Compound  Symmetry  System  Method  Remark  Result
K₂BaMnV₂O₈  P-3m1, #164  neutral O monovacancy (v_O) (2-fold site), cell size N_atoms = 28  DFT-PBEsol  -  net spin magnetisation per cell 10 μ_B; largest local magnetic moment (spin contribution) 4.122 μ_B
barium yttrium oxide  Cmcm, #63  neutral Y monovacancy (V_Y), cell size N_atoms = 28  DFT (LDA)  -  net spin magnetisation per cell 3 μ_B; largest local magnetic moment (spin contribution) 0.643 μ_B
AgC₂O₂  P2₁/c, #14  P dopant on a C site (P_C) (site 2 of 2), 6.25% P-doped  DFT (LDA)  -  net spin magnetisation per cell 1 μ_B; largest local magnetic moment (spin contribution) 0.339 μ_B
SrNbNO₂  P4mm, #99  Si dopant on a N site (Si_N), 1 of 8 replaced  hybrid DFT (HSE06)  doubtful  net spin magnetisation per cell 0.000 μ_B; largest local magnetic moment (spin contribution) 0.001 μ_B
delafossite silver indium oxide  R-3m, #166  Ta dopant on an Ag site (Ta_Ag), 1 of 7 replaced  DFT-PBEsol  -  net spin magnetisation per cell 2 μ_B
NaBa₄B₃N₆  Im-3m, #229  C dopant on a N site (C_N), 1 of 12 replaced  DFT (r2SCAN)  -  net spin magnetisation per cell 1 μ_B; largest local magnetic moment (spin contribution) 0.262 μ_B
cubic barium zirconate  -  Zn dopant on a Zr site (Zn_Zr), 1 of 8 replaced  mBEEF  doubtful: the moment doesn't fit the electron count, so bands are partly filled on this k-mesh  net spin magnetisation per cell 1.784 μ_B; largest local magnetic moment (spin contribution) 0.196 μ_B
Hf2SnS3Se3  P3m1  In substituting for Sn, 1 in 4  rVV10  doubtful  net spin magnetisation per cell 0.325 μ_B; largest local magnetic moment (spin contribution) 0.046 μ_B
kesterite CZTSe  -  Re incorporated on the Sn sublattice, substitution level 1/5  r2SCAN+D3(BJ)-ATM  -  net spin magnetisation per cell 1.048 μ_B; largest local magnetic moment (spin contribution) 0.576 μ_B
Ca₂Mn₂O₂SSe  P1, #1  Fe dopant on a Mn site (Fe_Mn) (9-fold site), 1 of 8 replaced  DFT-PBEsol  doubtful: it relaxed to a cell whose proportions differ from the given one's by over 8%  net spin magnetisation per cell 1 μ_B; largest local magnetic moment (spin contribution) 3.510 μ_B
PdSiS3  C2/m  Bi substituting for Pd, 1 in 6  PBEsol+SOC  doubtful: the moment doesn't fit the electron count, so bands are partly filled on this k-mesh  net spin magnetisation per cell 0.768 μ_B; largest local magnetic moment (spin contribution) 0.319 μ_B; largest absolute orbital contribution to an atom's magnetic moment 0.021 μ_B
SrSnS₃  Cmcm, #63  As dopant on a S site (As_S) (5-fold site), 1 of 18 replaced  DFT (r2SCAN)  -  net spin magnetisation per cell 1 μ_B; largest local magnetic moment (spin contribution) 0.502 μ_B
wolframite-type nickel molybdate  -  Lu dopant on a Mo site (Lu_Mo), 1 of 8 replaced  r2SCAN+rVV10  not the ground state  net spin magnetisation per cell 13 μ_B; largest local magnetic moment (spin contribution) 1.604 μ_B
bismuth orthosilicate  I-43d, #220  H dopant on an O site (H_O), 1 of 24 replaced  DFT-PBEsol  -  net spin magnetisation per cell 1 μ_B; largest local magnetic moment (spin contribution) 0.168 μ_B
AgAlO2  P63/mmc  V substituting for Al, 1 in 8  r2SCAN+rVV10  -  net spin magnetisation per cell 2 μ_B; largest local magnetic moment (spin contribution) 1.605 μ_B
Cu2HgI4  P-42m  In substituting for Hg, 1 in 4  EV93  -  net spin magnetisation per cell 0.926 μ_B; largest local magnetic moment (spin contribution) 0.230 μ_B
KBOC  R3m, #160  neutral B monovacancy (V_B) (4-fold site), cell size N_atoms = 60  PBEsol+SOC  -  net spin magnetisation per cell 2.999 μ_B; largest local magnetic moment (spin contribution) 0.563 μ_B; largest absolute orbital contribution to an atom's magnetic moment 0.008 μ_B
Mg₂CdHgTe₄  I-4, #82  As dopant on a Te site (As_Te), 1 of 16 replaced  hybrid DFT (HSE06)  doubtful  net spin magnetisation per cell 0.989 μ_B
BaO₆Cl₂  Fdd2, #43  Se dopant on a Cl site (Se_Cl), 1 of 8 replaced  r2SCAN+D3(BJ)  -  net spin magnetisation per cell 1 μ_B; largest local magnetic moment (spin contribution) 0.223 μ_B
In6Se5S  P3m1  Zn substituting for In (site 2 of 6), 1 in 18  DFT (LDA)  doubtful  net spin magnetisation per cell 0.000 μ_B; largest local magnetic moment (spin contribution) 0.000 μ_B
B₄P₃Sb  Amm2, #38  neutral Sb interstitial (Sbᵢ), cell size N_atoms = 64  DFT-PBEsol  doubtful: the moment doesn't fit the electron count, so bands are partly filled on this k-mesh  net spin magnetisation per cell 0.725 μ_B; largest local magnetic moment (spin contribution) 0.098 μ_B
beta-Mn₃Al₉Si  -  Zn dopant on an Al site (Zn_Al) (13-fold site), 1 of 18 replaced  SOGGA11  doubtful  net spin magnetisation per cell 0.003 μ_B; largest local magnetic moment (spin contribution) 0.002 μ_B
Sr₂SbBr  R-3m, #166  Sn dopant on a Sb site (Sn_Sb), 1 of 7 replaced  DFT-PBEsol  -  net spin magnetisation per cell 0.999 μ_B; largest local magnetic moment (spin contribution) 0.238 μ_B
BaPbHgO₂Br₂  Cm, #8  neutral Br antisite on the Pb site (Br_Pb), cell size N_atoms = 28  r2SCAN+rVV10  -  net spin magnetisation per cell 1 μ_B; largest local magnetic moment (spin contribution) 0.475 μ_B